With r2SCAN+rVV10, we obtain for trigonal CsKCd2BiSb [P3m1, trigonal] an abs(C_Q) for K of 0.146 MHz, a highest zero-field quadrupole resonance frequency of the K nuclei of 0.073 MHz, an electric field gradient (EFG) V_zz at bismuth nuclei of -41.3 ×10²¹ V/m², an asymmetry parameter of the electric field gradient at Bi of 0.00, an abs(C_Q) for Bi of 421 MHz and a highest zero-field quadrupole resonance frequency of the Bi nuclei of 70.2 MHz.

Calculations on rhombohedral Sr2PdIn [R3m, rhombohedral] with r2SCAN+rVV10 yield an abs(C_Q) for In of 266 MHz and a highest zero-field quadrupole resonance frequency of the In nuclei of 44.4 MHz.

With r2SCAN+rVV10, we obtain for triclinic NaZn(OH)3·3H2O [P-1, triclinic] an abs(C_Q) for Zn of 7.11 MHz and a highest zero-field quadrupole resonance frequency of the Zn nuclei of 2.03 MHz.

With r2SCAN+U, we obtain for orthorhombic CeHf2MoO8 [Cmmm, orthorhombic] an abs(C_Q) for Mo of 9.39 MHz and a highest zero-field quadrupole resonance frequency of the Mo nuclei of 2.80 MHz.

Calculations on Na2LiSbCl6 [R3] with r2SCAN+rVV10 yield an abs(C_Q) for Sb of 0.968 MHz and a highest zero-field quadrupole resonance frequency of the Sb nuclei of 0.290 MHz.

With DFT-r2SCAN, we obtain for hexagonal Sc6NiBi2 [P-62m, hexagonal] an abs(C_Q) for Bi of 30.5 MHz and a highest zero-field quadrupole resonance frequency of the Bi nuclei of 5.08 MHz.

Calculations on monoclinic ZnMnF4 [P21/c, monoclinic] with r2SCAN+U yield an abs(C_Q) for Mn of 25.8 MHz and a highest zero-field quadrupole resonance frequency of the Mn nuclei of 7.74 MHz.

Calculations on rhombohedral Ca2Al3Sn [R-3m, rhombohedral] with DFT-r2SCAN yield an abs(C_Q) for Al of 6.75 MHz, a highest zero-field quadrupole resonance frequency of the Al nuclei of 1.86 MHz, an electric field gradient (EFG) V_zz at tin nuclei of 13.0 ×10²¹ V/m² and an asymmetry parameter of the electric field gradient at Sn of 0.00.

With r2SCAN+rVV10, we obtain for tetragonal Cu2AsTe4 [P-42m, tetragonal] an abs(C_Q) for As of 19.4 MHz, a highest zero-field quadrupole resonance frequency of the As nuclei of 9.69 MHz, an electric field gradient (EFG) V_zz at tellurium nuclei of 58.2 ×10²¹ V/m² and an asymmetry parameter of the electric field gradient at Te of 0.01.

With DFT-r2SCAN, we obtain for orthorhombic Zr3Ni4Ge2Si2 [Immm, orthorhombic] an abs(C_Q) for Ge of 36.0 MHz, a highest zero-field quadrupole resonance frequency of the Ge nuclei of 5.98 MHz, an electric field gradient (EFG) V_zz at silicon nuclei of -1.87 ×10²¹ V/m² and an asymmetry parameter of the electric field gradient at Si of 0.57.

Calculations on Sc8Cu2In [C2/m] with DFT-r2SCAN yield an abs(C_Q) for In of 61.5 MHz and a highest zero-field quadrupole resonance frequency of the In nuclei of 10.0 MHz.

With r2SCAN+rVV10, we obtain for trigonal RbScGeCl6 [P312, trigonal] an abs(C_Q) for Sc of 0.853 MHz, a highest zero-field quadrupole resonance frequency of the Sc nuclei of 0.183 MHz, an electric field gradient (EFG) V_zz at germanium nuclei of 0.25 ×10²¹ V/m², an asymmetry parameter of the electric field gradient at Ge of 0.00, an abs(C_Q) for Ge of 1.17 MHz and a highest zero-field quadrupole resonance frequency of the Ge nuclei of 0.196 MHz.

With r2SCAN+rVV10, we obtain for monoclinic In2GaBi [P21/m, monoclinic] an abs(C_Q) for Bi of 296 MHz and a highest zero-field quadrupole resonance frequency of the Bi nuclei of 49.0 MHz.

Calculations on BaMg4Au2 [P42/mnm] with DFT-r2SCAN yield an abs(C_Q) for Mg of 5.04 MHz and a highest zero-field quadrupole resonance frequency of the Mg nuclei of 1.40 MHz.

Calculations on hexagonal Ta6NiAl2 [P-62m, hexagonal] with DFT-r2SCAN yield an abs(C_Q) for Al of 7.68 MHz and a highest zero-field quadrupole resonance frequency of the Al nuclei of 2.30 MHz.

With DFT-r2SCAN, we obtain for BaMg4Si3 [P4/mmm] an abs(C_Q) for Mg of 1.21 MHz and a highest zero-field quadrupole resonance frequency of the Mg nuclei of 0.348 MHz.

With DFT-r2SCAN, we obtain for cubic LiCe(BH4)3Cl [I-43m, cubic] an abs(C_Q) for Cl of 3.66 MHz and a highest zero-field quadrupole resonance frequency of the Cl nuclei of 1.83 MHz.

With DFT-r2SCAN, we obtain for trigonal SrGeTeO6 [P312, trigonal] an abs(C_Q) for Ge of 5.52 MHz, a highest zero-field quadrupole resonance frequency of the Ge nuclei of 0.919 MHz, an electric field gradient (EFG) V_zz at tellurium nuclei of 2.92 ×10²¹ V/m², an asymmetry parameter of the electric field gradient at Te of 0.00, an electric field gradient (EFG) V_zz at oxygen nuclei of 10.1 ×10²¹ V/m² and an asymmetry parameter of the electric field gradient at O of 0.85.

With DFT-r2SCAN, we obtain for orthorhombic LaNiGeSi [Cmcm, orthorhombic] an abs(C_Q) for Ni of 4.53 MHz, a highest zero-field quadrupole resonance frequency of the Ni nuclei of 2.28 MHz, an electric field gradient (EFG) V_zz at germanium nuclei of 7.93 ×10²¹ V/m², an asymmetry parameter of the electric field gradient at Ge of 0.86, an abs(C_Q) for Ge of 37.6 MHz and a highest zero-field quadrupole resonance frequency of the Ge nuclei of 5.87 MHz.

Calculations on Mg6GaAl2 [C2/c] with DFT-r2SCAN yield an abs(C_Q) for Al of 2.89 MHz and a highest zero-field quadrupole resonance frequency of the Al nuclei of 0.803 MHz.

Calculations on tetragonal BaMnGe [P4/nmm, tetragonal] with DFT-r2SCAN yield an abs(C_Q) for Mn of 10.8 MHz, a highest zero-field quadrupole resonance frequency of the Mn nuclei of 3.24 MHz, an electric field gradient (EFG) V_zz at germanium nuclei of 3.04 ×10²¹ V/m², an asymmetry parameter of the electric field gradient at Ge of 0.00, an abs(C_Q) for Ge of 14.4 MHz and a highest zero-field quadrupole resonance frequency of the Ge nuclei of 2.40 MHz.

Calculations on orthorhombic HfMoGa [Imma, orthorhombic] with DFT-r2SCAN yield an abs(C_Q) for Mo of 1.88 MHz, a highest zero-field quadrupole resonance frequency of the Mo nuclei of 0.546 MHz, an electric field gradient (EFG) V_zz at gallium nuclei of 10.7 ×10²¹ V/m², an asymmetry parameter of the electric field gradient at Ga of 0.72, an abs(C_Q) for Ga of 44.2 MHz and a highest zero-field quadrupole resonance frequency of the Ga nuclei of 23.9 MHz.

Calculations on tetragonal CuGaAlO4 [P4122, tetragonal] with r2SCAN+U yield an abs(C_Q) for Ga of 11.5 MHz, a highest zero-field quadrupole resonance frequency of the Ga nuclei of 6.41 MHz, an electric field gradient (EFG) V_zz at aluminum nuclei of 2.17 ×10²¹ V/m², an asymmetry parameter of the electric field gradient at Al of 0.14, an abs(C_Q) for Al of 7.70 MHz and a highest zero-field quadrupole resonance frequency of the Al nuclei of 2.30 MHz.

With DFT-r2SCAN, we obtain for orthorhombic Ca2LaSi4 [Immm, orthorhombic] an abs(C_Q) for La of 22.8 MHz and a highest zero-field quadrupole resonance frequency of the La nuclei of 4.75 MHz.

With DFT-r2SCAN, we obtain for SrCaF4 [I41/amd] an abs(C_Q) for Ca of 0.325 MHz, a highest zero-field quadrupole resonance frequency of the Ca nuclei of 0.070 MHz, an electric field gradient (EFG) V_zz at fluorine nuclei of 0.88 ×10²¹ V/m² and an asymmetry parameter of the electric field gradient at F of 0.67.

Calculations on SrCu6Al [Immm] with DFT-r2SCAN yield an abs(C_Q) for Al of 6.39 MHz and a highest zero-field quadrupole resonance frequency of the Al nuclei of 1.72 MHz.

With DFT-r2SCAN, we obtain for Mg3Pt2In [Fd-3m] an abs(C_Q) for In of 122 MHz and a highest zero-field quadrupole resonance frequency of the In nuclei of 20.3 MHz.

Calculations on NaAgInCl6 [P312] with r2SCAN+rVV10 yield an abs(C_Q) for Cl of 24.6 MHz and a highest zero-field quadrupole resonance frequency of the Cl nuclei of 12.5 MHz.

Calculations on rhombohedral Sr2Pd6AlP [R-3m, rhombohedral] with DFT-r2SCAN yield an abs(C_Q) for Al of 21.2 MHz, a highest zero-field quadrupole resonance frequency of the Al nuclei of 6.35 MHz, an electric field gradient (EFG) V_zz at phosphorus nuclei of 2.70 ×10²¹ V/m² and an asymmetry parameter of the electric field gradient at P of 0.00.

Calculations on NaLaTe2O6 [C2/c] with DFT-r2SCAN yield an abs(C_Q) for La of 37.0 MHz, a highest zero-field quadrupole resonance frequency of the La nuclei of 7.81 MHz, an electric field gradient (EFG) V_zz at tellurium nuclei of -50.0 ×10²¹ V/m² and an asymmetry parameter of the electric field gradient at Te of 0.26.

With r2SCAN+rVV10, we obtain for Cs3LiTh2Se6 [C2/m] an abs(C_Q) for Th of 711 MHz and a highest zero-field quadrupole resonance frequency of the Th nuclei of 213 MHz.

With DFT-r2SCAN, we obtain for hexagonal Sc6AlBi2 [P-62m, hexagonal] an abs(C_Q) for Bi of 62.2 MHz and a highest zero-field quadrupole resonance frequency of the Bi nuclei of 10.4 MHz.